Calculated properties

* bond-breaking step that turns adsorbed CH3CC into adsorbed CH2CC plus hydrogen adatom on Al/Ru-terminated RuAl(110): r2SCAN+rVV10//rev-vdW-DF2 (remark: not checked against measurements; the slab's lower magnetic state isn't used) reaction energy with each species adsorbed separately 0.04 eV
* amorphous Ta2O5 with 4.7 OH per nm², Ti atom (in C9H21O3Ti; bonded to 3 O, and to 3 O of the surface) of the adsorbed product of the step O-H* + Ti(OiPr)4 → O-Ti(OiPr)3* + iPrOH, coverage 0.79 per nm²: r2SCAN ΔSCF on r2SCAN+rVV10 geometries (remark: not checked against measurements; one small patch, and a learned potential made the glass; the surface is metastable, as it has a lower form; the product may have lower forms; less sure for a transition metal in a compound) core-level Ti 2p3/2 binding-energy shift (relative to Ti bonded to 4 O in gaseous Ti(OiPr)4) 0.09 eV, initial-state part of the Ti 2p3/2 shift (relative to Ti bonded to 4 O in gaseous Ti(OiPr)4) 1.29 eV, final-state (screening) part of the Ti 2p3/2 shift (relative to Ti bonded to 4 O in gaseous Ti(OiPr)4) -1.20 eV
* zircon-type ZrSiO4, F-on-O substitution next to interstitial H, charge 0, C1 symmetry, local vibrational mode: the highest of 4, mainly a stretch of Si-H: PBEsol at r2SCAN's lattice harm. freq. 2203 cm⁻¹
* thermal atomic layer deposition of Ru on Ru(10-11) using Ru(EtCp)2 and CH3OH, doses: 10 Pa for 2 s then 100 Pa for 10 s, with 5 s purges: a mean-field microkinetic model on rev-vdW-DF2 (worse than guessing on published processes) (remark: this model missed its lab check; the model has no sink for the precursor's carbon, so any that stays limits growth; no growth of Ru, with solid C favoured; that may be false, as this functional puts deposition too far uphill) net growth per cycle (GPC) of Ru at 100 °C 0.00 atoms/nm², net growth per cycle (GPC) of Ru at 200 °C 0.00 atoms/nm², net growth per cycle (GPC) of Ru at 300 °C 0.00 atoms/nm², net growth per cycle (GPC) of Ru at 400 °C 0.00 atoms/nm²
* pristine amorphous InGaZnO4, band of the antisymmetric deformation of CH3 bonded to Al (4 modes per cell) at the reacting site before the step AlMe2* → AlMe* + Me* (earlier: AlMe3 monomer dissociates at its bond to Me), 1.2 nm² surface cell: r2SCAN+rVV10 (remark: such values missed their lab check in r2SCAN+rVV10; one small patch, and a learned potential made the glass) intensity-weighted mean harmonic frequency 1439 cm⁻¹, vibrational wavenumber in the harmonic approximation with hydrogen exchanged for deuterium 1040 cm⁻¹
* α-Al2O3 [R-3c], N-on-O substitution next to an O vacancy, spin state with total moment 1 μB for defect charge 0 and 0 μB for defect charge -1: DFT-r2SCAN (remark: this method missed its lab check) ε(0/1−) − Ev 3.93 eV, Ec − ε(0/1−) 3.22 eV
* zincblende SiGe, B-on-Si substitution next to a Sb-on-Si substitution, an ordered alloy, charge 0, Cs symmetry, local vibrational mode: the 3rd highest of 3: PBEsol at r2SCAN's lattice harmonic wavenumber for a supercell of 64 lattice sites with single-k-point sampling 524 cm⁻¹
* a-InZnO (In:Zn = 5:1), mean spectrum of 8 random O atoms, defect-free quenched configuration #7, spectral broadening 1 eV, measured ZnO peak used as the energy calibration standard: r2SCAN with half a core hole (remark: such values missed their lab check; a learned potential made the glass) onset energy of the oxygen K-edge NEXAFS spectrum at the 0.25 Mb level 531.40 eV, E_centroid (O K-edge XAS, 528–548 eV) 538.51 eV, 1st peak energy in O K-XANES (of 2 peaks) 533.5 eV, O K-edge absorption peak energy (2nd of 2 peaks) 537.1 eV
* interstitial B at the metastable form of the coincidence interface of Si-terminated NiSi2(111) with N-terminated TiN(111), energetically preferred interstitial site, solute coverage of one atom per 0.88 nm², surface unit cells matched 7:12, relative rotation 10.9°, -2.8% and -2.8% strain on TiN: DFT-r2SCAN (remark: not checked against measurements; an idealized interface, with no sites tried inside the TiN; the clean interface may be only metastable) segregation energy relative to an interstitial site in bulk NiSi2 (negative = favourable) -3.64 eV
* the reactant complex of the gas-phase protolysis MoO2F2 + HN(CH3)2 → MoO2(N(CH3)2)F + HF, singlet: PW6B95-D3(BJ)//ωB97X-D3(BJ) (remark: not checked against measurements) enthalpy relative to the separated reactants at 298 K -106.3 kJ/mol
* reaction Ir(EtCp)(chd)* + O* → Ir(EtCp)* + cyclo[CH(O)CHCH2CH2CHCH]* on Ir(100), chd: 1,3-cyclohexadiene: harmonic transition-state theory on RPBE//rev-vdW-DF2 (remark: an adsorbed state has a lower form, perhaps behind a barrier; the path may rise further; only an estimate, as no saddle converged) base-10 logarithm of the per-site forward rate constant in s⁻¹ at 200 °C and unit coverages -8.3, base-10 logarithm of the per-site forward rate constant in s⁻¹ at 300 °C and unit coverages -4.8, base-10 logarithm of the per-site forward rate constant in s⁻¹ at 400 °C and unit coverages -2.3
* α-cristobalite SiO2(101) with 4.9 Cl per nm², etch step (*O)3SiCl + HF(g) + NH3(g) → (*O)2SiClF + *OH + NH3(g) (HF breaking the Si-O back bond, with NH3 as the proton's relay), 1.63 nm² cell: r2SCAN+rVV10 outward surface dipole change per cell from before to after the step, with any gas-phase product removed 0.04 e Å
* monoclinic ZrO2 [P21/c], Cl on O's site next to interstitial O, charge -2, spin 1/2, on the O site with 3 Zr at a mean 2.09 Å, about C1 symmetry, nucleus: O with 4 Zr at 2.12 to 2.28 Å, 2.12 Å from the atom with the most spin: PBEsol on HSE06 geometries isotropic part of the ¹⁷O hyperfine tensor 1.92 MHz, ¹⁷O anisotropic hfi parameter (A∥ − a)/2 -5.31 MHz, CQ(¹⁷O) -0.34 MHz, integrated spin magnetization in the atom's Voronoi volume 0.058 electrons
* zincblende InP [F-43m], S-on-P substitution next to an In vacancy, net charge 0, S = 1 spin state, roughly Cs-symmetric: DD-PBE0 on HSE06 geometries (remark: such values missed their lab check; the ground state is unsure; not corrected for spin contamination; values under 150 MHz may be the supercell's) DSS -887 MHz, magnitude of the zero-field splitting parameter E (spin-spin contribution only) 112 MHz
* 2H-AlN, interstitial H next to a N self-interstitial, charge +1, C1 symmetry, local vibrational mode: the 4th highest of 4, a bend or wag of H across its bond to N: DFT-r2SCAN proportion of the vibrational mode's kinetic energy localised on the hydrogen of the defect 0.92, proportion of the vibrational mode's kinetic energy localised on the nitrogen of the defect 0.04, vibration angle of the defect's H atom with respect to the c-axis 40 °
* hexagonal V2AlC [P6_3/mmc], N_i migration, slowest direction, parallel to [001]: RPBE + harmonic transition-state theory on rescaled r2SCAN geometries and vibrations (remark: not checked against measurements; one saddle of the network is mostly a move of host atoms, with an assumed prefactor; most of the impurity would be trapped at vacancies, so a measured diffusivity would be lower) log₁₀ D (D in m²/s) at 100 °C -53.6, log₁₀ D (D in m²/s) at 400 °C -32.1, log₁₀ D (D in m²/s) at 800 °C -22.1, effective activation energy of diffusivity, −kB d(ln D)/d(1/T), at 400 °C 3.57 eV, base-10 logarithm of the Arrhenius prefactor for diffusion in m²/s at 400 °C -5.3
* near-interface Si dangling bond with three O neighbours in SiO2/Si(111) (model 2), 1.2 Å into the amorphous SiO2 from interface 1, total charge 0, reaction: Si• + H2 → Si-H + H: HISS (remark: one path at one site in one model; the same calculation in HSE06 missed its lab check) ETS − EIS 0.44 eV, backward barrier 0.24 eV, energy of reaction (final minus initial state) 0.21 eV
* PCH3 adsorbed on Al/Cu-terminated η2-CuAl(001) (axes b < c < a): rev-vdW-DF2 (remark: this method missed its lab check) formation energy relative to CH4(g), PH3(g) and H2(g) -0.72 eV
* SiH3CH3* → SiH2CH3* + H* on Si-terminated C54-TiSi2(111) with 10.3 Cl/nm² preadsorbed, supercell area of 1.36 nm²: harmonic transition-state theory on RPBE//rev-vdW-DF2 (remark: the surface itself rearranges; the layer rearranges into a lower form than its reference; the layer has a lower arrangement that the search missed; the barrier may be too high, as the path starts above the reactants' lowest state; counts from the reactant's rearranged layer; the top may be too high, as its layer is in a higher form than the reactant's; may include a further rebuilding of the surface; the reactant is unbound in this method, so this means little) log10 of the forward rate coefficient in s⁻¹ at 200 °C -12.5, log10 of the forward rate coefficient in s⁻¹ at 300 °C -8.4, log10 of the forward rate coefficient in s⁻¹ at 400 °C -5.5
* a-InZnO (In:Zn = 1:2), O atom (bonded to 2 In and 2 Zn; 2.83 Å from the defect) (the higher in coupling of 2 such) at an O vacancy holding one H (charge -1; as H on metal; the missing O was bonded to 1 In and 3 Zn; nearest metals Zn at 1.9 Å, Zn at 2.1 Å, In at 2.3 Å, Zn at 2.4 Å and Zn at 2.8 Å): HSE06 on r2SCAN geometries (remark: such values missed their lab check; a learned potential made the glass; it may ionize in a larger cell; metals trap two of the electrons, and in HSE06 such forms are almost never as stable as charge +1) ¹⁷O NMR quadrupolar coupling parameter C_Q 2.87 MHz
* wurtzite-type AlN with calcium substituted on 8.33% and zirconium on 8.33% of the cation sites, (0001) film, +3% biaxial strain, one Al40Ca4Zr4N48 SQS, lowest-barrier unconstrained switching path found, 48 f.u.: DFT-r2SCAN (remark: not checked against measurements) ferroelectric switching barrier 57.3 meV per formula unit
* cubic W [Im-3m], Ca on a lattice site: PBEsol on r2SCAN geometries (remark: not checked against measurements) E_sol(Ca) vs. bulk Ca 3.09 eV
* amorphous In-Ga-Zn oxide (In:Ga:Zn = 5:1:3), Zn atom (neighbours O at 1.98, 2.00, 2.06 and 2.35 Å; H at 1.68 Å; nearest metal Zn at 2.65 Å; 1.68 Å from the defect) at interstitial H (charge -1; as H on metal; nearest metals Zn at 1.7 Å, In at 1.9 Å, Zn at 2.6 Å, In at 3.2 Å and In at 3.3 Å): DFT-r2SCAN (remark: not checked against measurements; a learned potential made the glass; usually not the lowest form at this charge; includes a lasting rearrangement of the glass; without the cell's charged background, about 0.2 eV higher per unit of positive charge; with the core hole its sign may differ) initial-state ΔBE(Zn 1s) vs. the Zn mean in the defect-free film 0.46 eV, initial-state chemical shift of the Zn 1s XPS binding energy from the same atom's defect-free value 0.05 eV
* an O vacancy near the interface of SiO2 on the polar faces of 4H-SiC, 3.1 Å into the amorphous SiO2 from interface 1, the Si face, (0001), of 4H-SiC against SiO2, total charge 0, reaction: Si-Si + NH3 → Si-NH2 + H-Si: HISS + transition-state theory with a kT/h prefactor (remark: one path at one site in one model; the bonds that change differ from those named; an end point may not be fully relaxed; the reactants have a lower arrangement; not checked against measurements) log10 of the forward rate constant (s⁻¹) from the ZPE-corrected barrier at 125 °C -1.0, log10 of the forward rate constant (s⁻¹) from the ZPE-corrected barrier at 400 °C 4.9